First-principles data

We ran rigid-ion Morse (force field) on trigonal Ca2MgO3 [P-3m1, #164] and found that its bulk modulus is 130 GPa.